At the CCSD(T)//ωB97X-D3(BJ) level, gas-phase LaCl3⁺ production via e⁻ + LaCl3(CO) → LaCl3⁺ + CO + 2e⁻ (remark: not checked against measurements) shows a thermochemical threshold at 0 K of 10.67 eV. According to r2SCAN+rVV10, atomic neon (one atom) on freestanding 1L 1H-MoSe2 with one vacancy in the top Se sublayer (remark: r2SCAN+rVV10 missed its lab check on the few such cases measured; bonds of the sheet break open; new bonds form within the sheet) has an E_TS − E_sheet − E_gas for permeation of 6.23 eV, a penetration barrier from the upper-side physisorption minimum of 6.31 eV and an activation energy E_a from the in-pore minimum to the highest point of the crossing path of 3.97 eV. At the HSE06 level, a substitutional Mo impurity at the Al site in wurtzite AlN (charge +1, spin 1, about C3v symmetry, nucleus: Al with 4 N at 1.86 to 1.92 Å, 3.0 Å from the atom with the most spin, mean of 3 alike) shows a ²⁷Al quadrupolar coupling constant of 5.96 MHz, a quadrupole asymmetry parameter of 0.68, a Voronoi spin population of the atom of 0.010 electrons, a s-orbital spin population in the atom's PAW sphere of 0.003 electrons, a site-projected net spin of p character (PAW sphere) of 0.003 electrons and a d-orbital spin population in the atom's PAW sphere of 0.002 electrons. At the r2SCAN on HSE06 geometries level, a pair made of a substitutional N impurity at the As site and a substitutional Si impurity at the Ga site in zinc-blende GaAs (F-43m) (charge 0, spin 1/2, about Cs symmetry, nucleus: Ga with 1 N at 2.14 Å and 3 As at 2.49 to 2.52 Å, 3.3 Å from the atom with the most spin) (remark: this charge is never the stable one; probably depends on the cell's size; rough, as it's sensitive to the k-mesh; the isotropic part lacks core polarization; in a test radical the isotropic part was over 25% off the all-electron value) shows an isotropic hf interaction constant a of ⁶⁹Ga of 138 MHz and an anisotropic part (A∥ − a_iso)/2 of the ⁶⁹Ga hyperfine interaction of 4.60 MHz. According to r2SCAN on r2SCAN+rVV10 geometries, a Hf atom (in C12H33HfN4; bonded to 4 N, and to 2 O of the surface) of reacted Hf(NEtMe)4 (turned into C12H33HfN4 (with H from the slab, on Ga and O)) on amorphous InGaZnO4 with 6.9 OH per nm² (coverage 0.43 per nm²) (remark: one small patch, and a learned potential made the glass; the surface is metastable, as it has a lower form; other products may be lower) has an atoms-in-molecules (AIM) charge on Hf in the ground state of 2.51 e, a final-state Bader charge of Hf, including the core-hole charge of 2.54 e and an adsorbate Bader electron gain in the core-hole state (overstates charge transfer) of 0.32. According to LC-ωPBE-D3(BJ)/SMD//B3LYP-D4, the aqueous reaction of HF with SiF3–NHSiH3 (a molecular model of silicon nitride) to cleave the Si–N linkage (no further explicit solvent waters, etchant at 1 M, associative pathway) (remark: this method missed its lab check; ωB97M-V's Si-N barriers are far below those from measured etch rates) has a ΔG‡(25 °C, largest rise from reactants or any earlier minimum) of 80.5 kJ/mol and a log10 of the Eyring rate constant per bond (s⁻¹) at 25 °C and 1 M etchant of -1.3. At the r2SCAN with a full core hole level, an O atom (neighbours In at 2.10 Å (which has 5 O), In at 2.13 Å (6 O), Zn at 2.14 Å (5 O), In at 2.18 Å (5 O)) in amorphous indium zinc oxide with an atomic In:Zn ratio of 5:1 (defect-free, melt-quenched sample 7, broadened by 1 eV, energy scale aligned to the experimental peak of ZnO) (remark: not checked against measurements; a learned potential made the glass) shows an absolute height of the 1st of 4 peaks in the oxygen K-edge absorption spectrum of 0.94 Mb, a cross section at the 2nd of 4 maxima in the O K-edge NEXAFS of 0.83 Mb, a σ_peak (O K-edge XAS, peak 3 of 4) of 0.73 Mb and an absolute height of the 4th of 4 oxygen K-edge XAS peaks of 0.46 Mb. According to r2SCAN+rVV10 with HSE06 band edges, Cd on Sb's site in BiSbTe3 (P2/m) (an ordered alloy) (remark: this method missed its lab check) has a most positive stable charge state of 0.00 e and a lowest stable charge state q of -1 e. At the HSE06 level, a substitutional Ni impurity at the Zr site in monoclinic ZrO2 (P2_1/c) (charge +2, spin 1, about C1 symmetry, nucleus: O with 3 Zr at 2.15 to 2.23 Å, 2.57 Å from the atom with the most spin) (remark: a lower, rearranged state exists) shows a ¹⁷O A-tensor eigenvalue of smallest magnitude of 35.7 MHz, an oxygen-17 hyperfine interaction tensor eigenvalue with the middle absolute value of 36.2 MHz, a largest-magnitude principal value of the ¹⁷O hyperfine tensor of -148 MHz and a core contribution to the ¹⁷O Fermi contact term of 52.5 MHz. According to r2SCAN on HSE06 geometries, a substitutional vanadium impurity at the Hf site in baddeleyite-type HfO2 (charge -2, spin 3/2, about C1 symmetry, nucleus: O with 2 Hf at 1.99 to 2.01 Å and 1 V at 2.09 Å, 2.09 Å from the atom with the most spin) has a ¹⁷O NQCC of -0.48 MHz and a Voronoi spin population of the atom of 0.034 electrons. At the r²SCAN level, interstitial Zn in Al7BN8 (Cm) (an ordered alloy) (remark: this charge state isn't settled) shows a Zn–B nearest-neighbour bond length for charge -1 of 1.91 Å and a Zn–B nearest-neighbour bond length for charge -2 of 1.89 Å. According to r²SCAN, Ca on Hf's site in HfC (Fm-3m) (remark: not checked against measurements) has a dissolution energy of Ca with elemental bulk Ca and Hf as reference states of 4.58 eV.